First-principles data

At the ωB97M-V//r2SCAN+rVV10 with a CCSD(T) cluster correction level, the reaction SiH3* → SiH* + H2(g) (elimination from an adsorbed fragment; the group's H leaves with one of its own H atoms) at two bonded surface atoms (Si-SiH3 and Si-H) on H/Si(110) surface, H-covered everywhere but the reaction site (A = 1.25 nm² per surface cell) (remark: not checked against measurements; the saddle covers only part of the step) shows an energy barrier of 2.26 eV and an overall kinetic barrier for reaction and desorption (largest cumulative climb between any state and a later one) of 2.29 eV.
According to HSE06-D3(BJ)//r2SCAN+rVV10, the reaction OH* + PhCOOH → C7H5O2* + H2O (PhCOOH = benzoic acid) on amorphous SiO2 surface with an OH density of 4.1 nm⁻² (A = 1.45 nm² per cell) (remark: r2SCAN+rVV10 missed its lab check on barriers; an unconfirmed saddle; one patch of a glass that a learned potential made; the slab has a lower form) has an activation energy E_a referenced to the adsorbed state of 1.20 eV and a ΔE_TS (vs. separated reactants) of -0.33 eV.